Computed values

At the r2SCAN level, a Nb₆C₅N(101̄0) slab in No. 162 (9.2 Å thin film) shows a calculated Eg of 0.0 eV. At the HSE06 level, CaMn₂NP in No. 63 shows a magnetization M of 1.4 μB/atom. At the v2-sregTM level, a (1 1 0) slab of Y₂Nb₂C₃ (yttrium niobium carbide) in No. 12 (9.7 Å thin film) shows a DOS near EF (about ±0.2 eV) of 0.508 states/eV per atom. At the r2SCAN level, the (100) surface of Mg2CuInS4 in I-42m (14.0 Å film) shows an ionization energy of 5.2 eV.